{"compound": "orthorhombic ZrK₂S₃", "space_group": "Cmcm, #63", "method": "HSE", "calculated smallest direct gap [eV]": 2.49, "calculated SOC-corrected band gap [eV]": 2.49}
{"compound": "monoclinic Au₂Cs₆HCl₃", "space_group": "C2/m, #12", "method": "HSE", "calculated smallest direct gap [eV]": 3.36, "calculated SOC-corrected band gap [eV]": 3.31, "calculated spin-orbit-corrected direct band-gap energy [eV]": 3.31}
{"compound": "tetragonal GeVO₄", "space_group": "I4̄, #82", "method": "r2SCAN+U", "calculated smallest direct gap [eV]": 1.23}
{"compound": "rhombohedral CrSc₃Na₃O₈", "space_group": "R3̄m, #166", "method": "HSE", "calculated smallest direct gap [eV]": 2.74}
{"compound": "monoclinic MnOHBr", "space_group": "C2/m, #12", "method": "HSE", "calculated smallest direct gap [eV]": 4.38}
{"compound": "cubic MgCaRb₂Br₆", "space_group": "Fm3̄m, #225", "method": "HSE", "calculated smallest direct gap [eV]": 5.28, "calculated SOC-corrected band gap [eV]": 5.18}
{"compound": "K2SeS2O6", "space_group": "P21/c", "method": "HSE", "calculated smallest direct gap [eV]": 4.41, "calculated SOC-corrected band gap [eV]": 4.41}
{"compound": "orthorhombic Cr₂Se₂ICl", "space_group": "Pmm2, #25", "method": "HSE", "calculated smallest direct gap [eV]": 0.99, "calculated SOC-corrected band gap [eV]": 0.80}
{"compound": "C5H5N5", "space_group": "P21/c", "method": "HSE", "calculated smallest direct gap [eV]": 5.13, "calculated SOC-corrected band gap [eV]": 5.10}
{"compound": "Zn5SeS4", "space_group": "P3m1", "method": "HSE", "calculated smallest direct gap [eV]": 2.74, "calculated SOC-corrected band gap [eV]": 2.61, "calculated spin-orbit-corrected direct band-gap energy [eV]": 2.61}
{"compound": "orthorhombic MnCa₂O₄", "space_group": "Pbam, #55", "method": "HSE", "calculated smallest direct gap [eV]": 3.27}
{"compound": "orthorhombic PtRa₂H₆", "space_group": "Cmce, #64", "method": "HSE", "calculated smallest direct gap [eV]": 3.02, "calculated SOC-corrected band gap [eV]": 2.87, "calculated spin-orbit-corrected direct band-gap energy [eV]": 2.90}
{"compound": "cubic In₅La₃O₁₂", "space_group": "Ia3̄d, #230", "method": "HSE", "calculated smallest direct gap [eV]": 3.67, "calculated SOC-corrected band gap [eV]": 3.65}
{"compound": "monoclinic FeMnLi₄O₆", "space_group": "C2, #5", "method": "HSE", "calculated smallest direct gap [eV]": 1.91}
{"compound": "rhombohedral Na₂PbB₂O₆", "space_group": "R3̄, #148", "method": "HSE", "calculated smallest direct gap [eV]": 3.86, "calculated SOC-corrected band gap [eV]": 3.20, "calculated spin-orbit-corrected direct band-gap energy [eV]": 3.87}
{"compound": "monoclinic C₇H₉NOS", "space_group": "P2₁/c, #14", "method": "r2SCAN+rVV10", "calculated smallest direct gap [eV]": 3.77}
{"compound": "monoclinic (H₃O)Sc(H₅O₂)F₅·2H₂O", "space_group": "Pc, #7", "method": "HSE", "calculated smallest direct gap [eV]": 8.35, "calculated SOC-corrected band gap [eV]": 8.29}
{"compound": "triclinic C₁₀H₂₈Cl₄P₄Si", "space_group": "P1̄, #2", "method": "r2SCAN+rVV10", "calculated smallest direct gap [eV]": 3.84}
{"compound": "monoclinic SmNdRb₂S₄", "space_group": "P2/m, #10", "method": "HSE", "remark": "4f levels left out", "calculated smallest direct gap [eV]": 3.12}
{"compound": "Rb5InBr6", "space_group": "C2/m", "method": "HSE", "calculated smallest direct gap [eV]": 4.39, "calculated SOC-corrected band gap [eV]": 4.35}
{"compound": "WO3", "space_group": "P-421m", "method": "HSE", "calculated smallest direct gap [eV]": 3.37, "calculated SOC-corrected band gap [eV]": 3.21, "calculated spin-orbit-corrected direct band-gap energy [eV]": 3.31, "experimental value": "WO3 (P21/c): smallest direct gap = 3.5 eV (direct optical gap, photoelectrochemical), band gap = 2.7 eV"}
{"compound": "monoclinic CoLi₂Cl₄", "space_group": "P2/m, #10", "method": "HSE", "calculated smallest direct gap [eV]": 4.41}
{"compound": "tetragonal CoF₂", "space_group": "P4₂/mnm, #136", "method": "HSE", "calculated smallest direct gap [eV]": 5.04}
{"compound": "rhombohedral W₂P₃O₁₂", "space_group": "R3̄, #148", "method": "HSE", "calculated smallest direct gap [eV]": 1.39}
{"compound": "triclinic C₂₆H₂₂N₆", "space_group": "P1̄, #2", "method": "HSE", "calculated smallest direct gap [eV]": 3.05, "calculated SOC-corrected band gap [eV]": 2.94}
{"compound": "KAlPo2", "space_group": "I4/mcm", "method": "HSE", "calculated smallest direct gap [eV]": 2.02, "calculated SOC-corrected band gap [eV]": 1.25, "calculated spin-orbit-corrected direct band-gap energy [eV]": 1.52}
{"compound": "CuPdPt2O6", "space_group": "Cmmm", "method": "HSE", "calculated smallest direct gap [eV]": 1.74}
{"compound": "monoclinic InBi₂S₄I", "space_group": "C2/m, #12", "method": "r2SCAN+rVV10", "calculated smallest direct gap [eV]": 1.72, "calculated SOC-corrected band gap [eV]": 1.25}
{"compound": "RbCaH2F", "space_group": "P4/mmm", "method": "r²SCAN", "calculated smallest direct gap [eV]": 3.56}
{"compound": "AgIn(SeO4)2", "space_group": "C2/m", "method": "HSE", "calculated smallest direct gap [eV]": 3.01, "calculated SOC-corrected band gap [eV]": 2.76}
{"compound": "monoclinic NbMg₂N₃", "space_group": "C2/m, #12", "method": "r²SCAN", "calculated smallest direct gap [eV]": 1.56}
{"compound": "hexagonal ScYH₂Br₄", "space_group": "P6̄m2, #187", "method": "r2SCAN+rVV10", "calculated smallest direct gap [eV]": 3.06}